When a N-for-O substitution (N_O) in monoclinic HfO₂ (O site, CN = 3 (Hf), d_avg = 2.08 Å, M = 1 μB (q = +4), 0 μB (q = +3), metastable at q = +3) is calculated with r²SCAN (remark: it has rearranged away from the named sites; one charge is never the lowest (negative U); the host also self-traps holes; from an extrapolated curve; such barriers missed their lab check, and real ones can be far lower), the ΔEb for hole capture, q = +3 (classical, from potential energy curves along the configuration coordinate) is 0.11 eV and the Eb (Marcus), hole capture, q = +3 is 0.10 eV.
When As on Si's site next to interstitial H in α-quartz SiO2 (P3221) (net spin 1 μB at charge +1 and 0 μB at charge 0, in a metastable form at charge +1) is calculated with HSE06 (remark: it has rearranged away from the named sites; one charge is never the lowest (negative U); from an extrapolated curve; such barriers missed their lab check, and real ones can be far lower), the ΔEb for hole capture, q = 0 (classical, from potential energy curves along the configuration coordinate) is 0.01 eV.
We ran HISS on the complex formed by a substitutional S atom and Ni in an interstitial position (S_Si–Niᵢ) in diamond cubic Si (Fd-3m) (overall spin moment 1 μB when the defect charge is +1, 0 μB when it is 0, metastable arrangement when it is +1) (remark: it has rearranged away from the named sites; from an extrapolated curve; such barriers missed their lab check, and real ones can be far lower) and found that its classical e⁻ capture barrier (CCD curve crossing, q_initial = +1) is 0.18 eV and its ΔEb for hole capture, q = 0 (classical, from potential energy curves along the configuration coordinate) is 0.88 eV.
We ran HISS on a Si-for-Zr substitution (Si_Zr) in monoclinic ZrO₂ (overall spin moment 1 μB when the defect charge is +1, 0 μB when it is 0, metastable arrangement when it is +1) (remark: the host also self-traps holes; such barriers missed their lab check, and real ones can be far lower) and found that its ΔEb for hole capture, q = 0 (classical, from potential energy curves along the configuration coordinate) is 0.01 eV and its Eb (Marcus), hole capture, q = 0 is 0.01 eV.